First-principles data

Formula	Symmetry	System	Functional	Remark	Result
Bi_Nb in a-Ni₆₀Nb₄₀	-	averaged over the different sites	r2SCAN	not checked against measurements; a learned potential made the glass; only 2 sites gave a value; sites were chosen for an easy hop of the host's atom	energy barrier for hopping into an adjacent Nb vacancy 0.37 eV
initially bare amorphous Al2O3, after replacing 0.9 O per nm² by 2 Br each	-	reaction O(surface) + Br2(g) → 2 Br(surface) + 1/2 O2(g), 1.11 nm² cell	rev-vdW-DF2//r2SCAN+rVV10	not checked against measurements; a rebuilt layer, which a real surface needn't reach; one patch of a glass that a learned potential made	avg. reaction energy, zero to current coverage -0.45 eV
amorphous ternary oxide containing indium and zinc in a mole ratio of 1 to 2	-	O atom (bonded to 1 In and 3 Zn; 2.54 Å from the defect) at an O vacancy with one H 2.6 Å away (charge -1; as H on metal; the missing O was bonded to 2 In and 1 Zn; the metals nearest to the vacant site are Zn at 1.7 Å, In at 1.7 Å, In at 1.9 Å, In at 3.2 Å and Zn at 3.7 Å)	r2SCAN	not checked against measurements; a learned potential made the glass; metals trap two of the electrons, and in HSE06 such forms are almost never as stable as charge +1; without the cell's charged background, about 0.2 eV higher per unit of positive charge; with the core hole its sign may differ	initial-state O 1s core-level binding energy shift relative to the O average in the defect-free film 0.06 eV; ΔEB(O 1s, initial state) with respect to the same site in the defect-free cell 0.12 eV
fifth transition state in the aqueous cleavage of the Si-Si bond of SiF2-Si on an edge of a ten-atom cage cut from silicon and capped with H, as on a (100) face (a cluster model of silicon) by NH2O⁻	-	3 further explicit waters, etchant at 1 mol/L, associative path; at this point: H transfer	ωB97M-V/SMD//B3LYP-D4	-	IAO net charge q(Si) of the central atom 1.63 e; intrinsic atomic orbital (IAO) charge of the departing silicon -0.17 e
Au	Fm-3m	Ga on Au's site at the coherent twin boundary on (111), relative to its site in the bulk	RPBE on rescaled r2SCAN geometries (VASP)	not checked against measurements	site energy ΔE in a hexagonal (ABA) stacking environment, 0.0 Å from the central plane of the planar defect -0.023 eV; relative energy of the site with local cubic stacking at a distance of 2.4 Å from the middle of the fault -0.013 eV
amorphous Si2N2O with 1.7 NH2, 3.4 OH and 3.4 NH per nm²	-	etch step (*NH)2(*O)Si(OH) + HF(g) + H2O(g) → (*NH)2(*O)SiF + H2O(g) + H2O(g) (HF replacing OH, with H2O as the proton's relay), at the Si that starts bonded to O at 1.62, O at 1.66, N at 1.70 and N at 1.73 Å, whose 1.62 Å bond breaks, 1.18 nm² cell	transition-state theory on RPBE//r2SCAN+rVV10	r2SCAN+rVV10 missed its lab check on barriers; a higher saddle may lie on the way; its edge-sharing tetrahedra may be unusually reactive; one patch of a glass that a learned potential made; one site of one small amorphous model; the saddle may be that of another motion; the surface is metastable, as it has a lower form	common logarithm of the rate coefficient in s⁻¹ for crossing the barrier from the adsorbed state at 25 °C -12.9; common logarithm of the rate coefficient in s⁻¹ for crossing the barrier from the adsorbed state at 250 °C -2.5; common logarithm of the rate coefficient in s⁻¹ for crossing the barrier from the adsorbed state at 600 °C 3.0
H₂O* → OH* + H* on Ir(111) already carrying 2.9 × 10¹⁴ PF₃/cm²	-	1.03 nm² of surface per periodic cell	optB88-vdW//rev-vdW-DF2	the same calculation in rev-vdW-DF2 missed its lab check on clean surfaces' barriers; any barrier to entering the layer is left out	transition-state energy referenced to the vapor-phase reactant 0.27 eV
amorphous In-Ga-Zn-O (In:Ga:Zn = 1:2:1)	-	defect-free quenched configuration #7	r2SCAN ΔSCF	such values missed their lab check; a learned potential made the glass	change in the mean O 1s − In 3d binding energy difference relative to crystalline In₂O₃ 0.29 eV; change in the site-averaged binding-energy spacing ΔEB(O 1s − Ga 2p) on going from crystalline β-Ga₂O₃ to the sample -0.15 eV; change in the mean O 1s − Zn 2p binding energy difference relative to crystalline ZnO -0.23 eV
freestanding HfO₂ membrane with (111) faces and 5 cation layers, derived from the centrosymmetric Pbcn polymorph	-	hkl in the 4.9 × 5.7 × 5.2 Å cell setting, O → 2 F substitution at a coverage of 2 per 48 Å² on each surface	r2SCAN on r2SCAN+rVV10 geometries	not checked against measurements; the bare film is only metastable	energy of the exchange reaction between the bare film and HF, evolving H₂O, per O replaced by 2 F (negative if exothermic) -2.587 eV
diffusion of Zr along the fcc Cu Σ5 (210)[001] symmetric tilt GB	-	-	PBEsol	the same calculation in r2SCAN missed its lab check	ΔE_sub of Zr relative to the most stable Zr state there 0.42 eV; energy difference between the substitutional Zr–vacancy pair on Cu sites and the most stable state of Zr there 0.00 eV; Zr interstitial(cy) energy relative to the Zr ground-state configuration there 0.52 eV
Ru(0001) slab with an ordered (2×2) overlayer of O adatoms in threefold hcp positions (¼ monolayer)	-	surface Ru atom (bonded to H and 9 Ru, and to Si of the adsorbate; 1.2 Å below the adsorbate-free surface's top heavy atom) beside intact adsorbed SiH3(NEt2), adsorbate coverage of 0.99 per nm²	RPBE ΔSCF on r2SCAN+rVV10 geometries	its lab check passed, but had no case like this; at best metastable, as a reacted form is lower	Ru 3d5/2 core-level binding energy (CLBE, Fermi-level reference, aligned to one measured peak) 279.63 eV; ΔBE(Ru 3d5/2) vs. the substrate peak -0.37 eV
β-Si₃N₄(0001) with 6.0 × 10¹⁴ Si-H and 6.0 × 10¹⁴ NH cm⁻²	-	etch step (*N)2(*NH)SiH + H2O(g) → (*N)2(*NH)Si(OH) + H2(g) (H2O replacing H), computational cell spanning 1.50 nm² in the surface plane	r2SCAN+rVV10	-	Si-O distance at the transition state (a bond that the reaction forms) 1.82 Å; H-H distance at the transition state (a bond that the reaction forms) 1.14 Å; oxygen–hydrogen separation in the transition state for the bond that breaks 1.12 Å; silicon–hydrogen separation in the transition state for the bond that breaks 1.77 Å; TS imaginary frequency (lower bound) 1093 cm^-1